Calculated properties

AlScIn2N4 (P2/m) by PET-OMAD-S (machine-learned potential) => lowest optical-branch frequency at the BZ center (negative for an imaginary mode) 122.4 cm-1, average lattice thermal conductivity at 300 K 4.943 W m-1 K-1, Tr(κL)/3 at 300 K with zero isotopic mass variance 4.945 W m-1 K-1
Mg2ZnO3 (Immm), +0.8% uniaxial strain along [001] by LMBJ => calculated lowest direct bandgap 5.609 eV
Cd6S2Te3Se (P1) by SevenNet-l3i5+D3(BJ) (machine-learned potential) => volume 30.2 Å³/atom
BaScAl (P4/nmm) by r²SCAN => average DOS within approximately ±0.2 eV of the Fermi level 0.466 states/eV per atom
ZrIr2Zn (P4/mmm), +0.75% biaxial strain in the (110) plane by HSE12s => lowest optical-branch frequency at the BZ center (negative for an imaginary mode) 132.9 cm-1
KHBrI (P1) by AFQMC => cohesion energy 2.441 eV/atom
V4GeSn3 (P-43m) by r²SCAN (remark: not the ground state) => calculated density 4.516 g/cc, mean NN distance 2.551 Å, cell parameter a 6.150 Å, average V-site bond length (4 nearest neighbors) 2.669 Å
Nb3Mo2WB6 (C2) by r²SCAN (remark: without LO-TO splitting) => highest optical phonon frequency at Γ 686 cm-1
WPtRu (P4/nmm) by PET-OMat-S (machine-learned potential) => lowest optical-branch frequency at the BZ center (negative for an imaginary mode) 45.23 cm-1
black phosphorus (Cmce), -2.25% uniaxial strain along [100] by LDA => lowest optical-branch frequency at the BZ center (negative for an imaginary mode) 105.7 cm-1
BaHgSn (P-6m2) by r²SCAN => average DOS within approximately ±0.2 eV of the Fermi level 0.340 states/eV per atom, Fermi-surface average of vF 3.051 10⁵ m/s
rhombohedral BiAlO3 (R3c) by TM => volume 11.0 Å³/atom
Hf2TiSe3Te3 (P3m1), at 0.5 GPa by r2SCAN+D3(BJ) => lowest optical-branch frequency at the BZ center (negative for an imaginary mode) 19.46 cm-1
titanium aluminide (Pmma) by PBEsol => volume 15.8 Å³/atom
ZrMnCoGe (F-43m), -1.5% biaxial strain in the (001) plane by HSE06 (remark: without LO-TO splitting) => highest optical phonon frequency at Γ 291 cm-1
LiZnAsO4 (I-4) by PBEsol => B0 57 GPa
CoSn4 (Ccce) by AM05 => calculated VBM–CBM gap 0.00 eV
Ti2TaPd3Ge3 (Amm2) by r2SCAN+SOC => volume 15.6 Å³/atom
CaLaPt (Cmcm) by SevenNet-l3i5 (machine-learned potential) (remark: without LO-TO splitting) => highest optical phonon frequency at Γ 160 cm-1
Ca4N2HCl (R-3m) by PET-MAD-S 1.6 (machine-learned potential) => heat of formation -1.38 eV/atom
GaAl4Sb5 (Cm) by r²SCAN => lowest optical-branch frequency at the BZ center (negative for an imaginary mode) 58.17 cm-1, mean high-frequency relative permittivity 11.02, directionally averaged long-wavelength refractive index 3.320
LaPt3 (Pm-3m) by WC+SOC => average DOS within approximately ±0.2 eV of the Fermi level 0.691 states/eV per atom
Au2Si (Cmcm) by r²SCAN => heat of formation 0.07 eV/atom
Ba2CoAuN (P4/mmm) by SOGGA => lowest optical-branch frequency at the BZ center (negative for an imaginary mode) 27.78 cm-1